First-principles data

formula  space group  case  method  remark  result  measured
TiNbN2  C2/m  under biaxial strain of -3% in the (001) plane, other dimensions fixed  DFT (PBEsol)  -  density of states within about 0.4 eV of the Fermi energy 0.397 states/eV per atom; strain energy per atom 44.55 meV per atom; average of the two in-plane principal stresses (tension taken as positive) -25.45 GPa  -
half-Heusler LuNiSb  F-43m  -  PET-OMat-S+D3(BJ) (machine-learned potential)  -  Voigt–Reuss–Hill shear modulus 71.32 GPa; Young's modulus (Voigt–Reuss–Hill average) 174.1 GPa; elastic stiffness coefficient c11 215.1 GPa; elastic stiffness coefficient c12 47.96 GPa; elastic stiffness coefficient c44 64.15 GPa; Poisson's ratio (Voigt–Reuss–Hill average) 0.220  -
Zn3Sb2  Pn-3m  -  SevenNet-l3i5 (machine-learned potential)  -  average volume per atom 25.5 Å³ per atom  -
HgMg3S4  P3m1  -  GW (G0W0@PBEsol)  -  computed band gap 2.04 eV  -
ScAlO3  R32  -  DFT (PBE)  doubtful  electron effective mass m* 1.91 mₑ  -
CaFe3V4O12  C2/m  -  PBE+U  -  computed k-mesh bandgap (can be wider than the actual bandgap, values under 0.1 eV given as 0) 0.75 eV  -
InGaSbCl  P3m1  -  rev-vdW-DF2  -  average volume per atom 30.0 Å³ per atom  -
WSeTe  P6_3mc  uniaxially strained by +2% along [11-20]  optB88-vdW  without LO-TO splitting  top zone-centre optical mode 266 cm^-1  -
HfNbCN  R3m  ε = -1.5% along [0001], all other strain components zero  DFT (r2SCAN)  -  density of states within about 0.2 eV of the Fermi energy 0.320 states/eV per atom; ⟨vF⟩ 6.838 10⁵ m/s  -
TaSi2  P6_222  at the lattice parameters of TaGe2  PET-OMat-S (machine-learned potential)  -  lowest zone-center optical phonon frequency (negative if imaginary) 92.27 cm^-1  -
orthorhombic Ba2LaCu3O7  -  under biaxial strain of +3% in the (001) plane, other dimensions fixed  DFT (PBEsol)  doubtful  density of states within about 0.4 eV of the Fermi energy 0.417 states/eV per atom; strain energy per atom 22.45 meV per atom  -
Ag3AsS3  R3c  +1.5% uniaxial strain along [0001]  DFT (LDA)  -  electron effective mass m* 0.45 mₑ  -
WMo3N4  P-6m2  -  revPBE  doubtful: it includes the strain energy of another functional's geometry  E_f -0.40 eV/atom  -
KBaTi2O6  P4/mmm  +0.8% biaxial strain in the (001) plane  DFT (LDA)  -  density of states within about 0.2 eV of the Fermi energy 0.492 states/eV per atom; strain energy per atom 1.485 meV per atom; average of the two in-plane principal stresses (tension taken as positive) 2.756 GPa  -
Ti2W2AlC3  P3m1  +1.5% biaxial strain in the (0001) plane  DFT (r2SCAN)  -  density of states within about 0.4 eV of the Fermi energy 0.285 states/eV per atom; strain energy per atom 8.011 meV per atom; average of the two in-plane principal stresses (tension taken as positive) 7.067 GPa  -
FePtPdNi  Pmm2  biaxially strained by +1.2% in the (001) plane  DFT (PBE)  -  total magnetic moment per atom 1.13 Bohr magnetons per atom  -
In2SeS  Pm  uniaxially strained by -3% along [100]  PBE+D3(BJ)  doubtful  ε(0) 10.4  -
Pt2SSe2Te  P3m1  -  rev-vdW-DF2  -  lowest zone-center optical phonon frequency (negative if imaginary) -79.03 cm^-1  -
MnCo  Amm2  -  vdW-DF-C09  -  total magnetic moment per atom 0.00 Bohr magnetons per atom  -
Mg2Cl3Br  P3m1  -  GW (G0W0@PBE)  -  computed smallest direct gap 7.005 eV  -
wurtzite AlSb  -  shear strain of +1.5% between the [11-20] and [0001] directions  AM05  -  computed smallest direct gap 0.965 eV  unstrained AlSb (zincblende, F-43m): smallest direct gap 2.3 eV (295 K, critical point E0, electroreflectance)
HfZr2TiO8  Cmm2  biaxially strained by +1.6% in the (001) plane  DFT (PBE)  -  a-axis length 6.918 Å; cell length b 6.930 Å; c lattice constant 6.313 Å; density 5.890 g/cm³; average nearest-neighbour interatomic distance 2.042 Å; d_min(Hf–first shell) 2.084 Å  -
K3BiMn2O6  Fddd  -  PBE+U  -  total magnetic moment per atom 0.00 Bohr magnetons per atom  -
HfPtS2Se2  P2/m  shear strain of +1.12% between the [001] and [010] directions  PBE+D3(BJ)  -  average nearest-neighbour interatomic distance 2.491 Å; d_min(Hf–first shell) 2.545 Å; distance from Hf to its farthest first-shell neighbor 2.658 Å  -